Calculated properties

MS2 gives the (11$\bar{2}$0) surface plane of Cd$_2$HgS$_2$Se (space group P3m1) (film thickness 6.4 Å) a calculated band gap of 1.5 eV. r²SCAN predicts that BaGa$_3$Au$_2$ (space group P$\bar{3}$m1) has a density of states within about 0.4 eV of the Fermi level of 0.416 states/eV per atom.